Computed values

| Formula | Space group | System | Theory | Remark | Result |
|---|---|---|---|---|---|
| Ba2BiCa2Hg4Sb3 | Cm | - | r2SCAN | doubtful: it includes the strain energy of another functional's geometry | E_f -0.70 eV atom⁻¹ |
| Hf-Co-Cu-Al compound Hf2CoCu3Al2 | P3m1 | uniaxial [11-20] strain of +1.6% | PBEsol | - | cell volume per atom 14.7 Å³ per atom |
| Au-Cu-In-Sn compound AuCu2InSn4 | P-3m1 | - | MACE-MPA-0 (machine-learned potential) | - | E_f -0.04 eV atom⁻¹ |
| TiMo4 | C2/m | +1% biaxial strain in the (010) plane | PBEsol | - | density of electronic states g(E) within roughly 0.2 eV on either side of the Fermi level 0.608 states/eV per atom; E_strain 3.189 meV per atom; average of the two in-plane principal stresses (tension taken as positive) 3.542 GPa |
| Zr4AuIn3 | P4/mmm | - | r2SCAN | - | bulk elastic modulus 107 GPa |
| PdCo2Pt5Ni2 | P2/m | +2% uniaxial strain along [100], other dimensions held | PET-OMat-S (machine-learned potential) | - | E_strain 5.205 meV per atom; tension-positive uniaxial stress 5.859 GPa |
| manganese platinum silicide (MnPtSi2) | P2_1 | in the ferromagnetic phase | BEEF-vdW | - | density of electronic states g(E) within roughly 0.2 eV on either side of the Fermi level 0.281 states/eV per atom; spin polarisation of the electronic states near the Fermi level -24.84 %; highest spin magnetic moment among all atomic sites 1.195 Bohr magnetons |
| C5Si6Sn | P3m1 | at 0.5 GPa | GFN1-xTB (tight binding) | - | cell volume per atom 13.6 Å³ per atom |